Simulation summary

Formula & Functional & Valence offset (film less substrate) [eV] & Conduction offset (film less substrate) [eV] & observed \\
\hline
BaBiO$_{3}$ (10$\bar{1}$) (C2/m)/Ba$_{2}$CaWO$_{6}$ (112) (I4/m) stack & r²SCAN+rVV10 with HSE06 band edges & 1.97 & -1.68 & - \\
ZnS (10$\bar{1}$0) (P6$_{3}$mc) [4H polytype]/BiCuS$_{2}$ (001) (Pnma) stack & r²SCAN+rVV10 with HSE06 band edges & -0.537 & 1.70 & - \\
SnF$_{3}$ (100) (Fm$\bar{3}$m)/ScPdSb (100) (F$\bar{4}$3m) stack & r²SCAN+rVV10 with HSE06 band edges & -3.27 & 0.299 & - \\
ZnTe (110) (F$\bar{4}$3m)/SnSe (100) (Pnma) stack & r²SCAN+rVV10 with HSE06 band edges & -0.611 & 0.441 & - \\
Pnma Mg2SiO4(010) on Pnma SrCaSn(100) & r²SCAN+rVV10 with HSE06 band edges & -5.38 & 0.779 & - \\
MgCN$_{2}$ (01$\bar{1}$2) (R$\bar{3}$m)/HfO$_{2}$ (10$\bar{1}$) (P2$_{1}$/c) stack & r²SCAN+rVV10 with HSE06 band edges & 0.674 & 0.0352 & - \\
P63/mmc InSe(0001) on Fm-3m BaF2(111) & r²SCAN+rVV10 with HSE06 band edges & 3.52 & -4.19 & - \\
R-3m NaN3(01-12) on C2/c LuNbO4(010) & r²SCAN+rVV10 with HSE06 band edges & 1.39 & 1.43 & - \\
SrCaGe (100) (Pnma)/SrCaSi (100) (Pnma) stack, coincidence cell 2 & r²SCAN+rVV10 with HSE06 band edges & 0.0920 & 0.107 & - \\
Ge (110) (Fd$\bar{3}$m)/Bi$_{2}$Al$_{4}$O$_{9}$ (100) (Pbam) stack & r²SCAN+rVV10 with HSE06 band edges & 2.76 & -0.427 & - \\
CaWO$_{4}$ (112) (I4$_{1}$/a)/Ca$_{2}$V$_{2}$O$_{7}$ (101) (P$\bar{1}$) stack & r²SCAN+rVV10 with HSE06 band edges & -0.449 & 0.622 & - \\
F-43m GaAs(110) on R-3m Ba3V2O8(01-12) & r²SCAN+rVV10 with HSE06 band edges & 3.73 & -0.302 & - \\
GaP (111)B (F$\bar{4}$3m)/HfSe$_{2}$ (0001) (P$\bar{3}$m1) stack & r²SCAN+rVV10 with HSE06 band edges & 0.630 & 1.84 & - \\
P2/c ZnWO4(010) on P2/c MgWO4(010) & r²SCAN+rVV10 with HSE06 band edges & 0.0487 & -0.417 & - \\
CuCl (110) (F$\bar{4}$3m)/AlP (110) (F$\bar{4}$3m) stack & r²SCAN+rVV10 with HSE06 band edges & 0.0124 & 0.111 & - \\
Fm-3m NaCl(100) on P63/mmc BaAgSb(11-20) & r²SCAN+rVV10 with HSE06 band edges & -4.93 & 1.40 & - \\
Fm-3m CaO(100) on P42/mnm TiO2(100) & r²SCAN+rVV10 with HSE06 band edges & 2.22 & 4.15 & - \\
P4mm BaTiO3(100) on R-3m Ba3Nb2O8(01-12) & r²SCAN+rVV10 with HSE06 band edges & 0.776 & -2.13 & - \\
GaAs (111)A (F$\bar{4}$3m)/Al$_{2}$O$_{3}$ (0001) (R$\bar{3}$c) stack, coincidence cell 2 & r²SCAN+rVV10 with HSE06 band edges & 4.27 & -2.62 & the interface of GaAs with Al2O3: valence band offset 3.67 eV (GaAs's edge is the higher, film, HR-XPS core-level), conduction band offset 2.09 eV (Al2O3's edge is the higher, (100) face, ALD film on S-passivated n-GaAs, XPS and energy loss) \\
R-3m KLaS2(10-14) on P42/mnm TiO2(100) & r²SCAN+rVV10 with HSE06 band edges & 1.47 & 1.54 & - \\
Sr$_{2}$Ta$_{2}$O$_{7}$ (010) (Cmcm)/Sr$_{2}$Nb$_{2}$O$_{7}$ (010) (Cmc2$_{1}$) stack & r²SCAN+rVV10 with HSE06 band edges & 0.0707 & 0.376 & - \\
CuScO$_{2}$ (10$\bar{1}$0) (P6$_{3}$/mmc)/Al$_{4}$SiC$_{4}$ (10$\bar{1}$0) (P6$_{3}$mc) stack & r²SCAN+rVV10 with HSE06 band edges & -1.86 & -0.140 & - \\
RuAl$_{2}$ (111) (Fddd)/YNiBi (110) (F$\bar{4}$3m) stack & r²SCAN+rVV10 with HSE06 band edges & 0.301 & 0.676 & - \\
CaF$_{2}$ (110) (Fm$\bar{3}$m)/MgF$_{2}$ (100) (P4$_{2}$/mnm) stack & r²SCAN+rVV10 with HSE06 band edges & -0.448 & -0.587 & - \\
LaYO$_{3}$ (110) (Pnma)/6H SiC (0001)B stack & r²SCAN+rVV10 with HSE06 band edges & -2.61 & 0.830 & - \\
F-43m AgI(110) on I41/amd HfSiO4(101) & r²SCAN+rVV10 with HSE06 band edges & 1.80 & -3.22 & - \\
BN (0001) (P6$_{3}$/mmc)/Si$_{2}$N$_{2}$O (010) (Cmc2$_{1}$) stack & r²SCAN+rVV10 with HSE06 band edges & 0.803 & -0.331 & - \\
CdS (111)B (F$\bar{4}$3m)/AlAs (111)A (F$\bar{4}$3m) stack, coincidence cell 3 & r²SCAN+rVV10 with HSE06 band edges & -0.815 & -0.684 & - \\
WS$_{2}$ (0001) (P6$_{3}$/mmc)/MoS$_{2}$ (0001) (R3m) stack & r²SCAN+rVV10 with HSE06 band edges & 0.233 & 0.326 & - \\
P42/mnm MgF2(100) on P42/mnm ZnSb2O6(100) & r²SCAN+rVV10 with HSE06 band edges & -2.21 & 4.61 & - \\
TlAgTe (001) (Pnma)/Sr$_{4}$As$_{2}$O (101) (I4/mmm) stack & r²SCAN+rVV10 with HSE06 band edges & -0.200 & -1.07 & - \\
C2/c BiO2(100) on P-31m BaSb2O6(10-11), fit 2 & r²SCAN+rVV10 with HSE06 band edges & 2.32 & -0.239 & - \\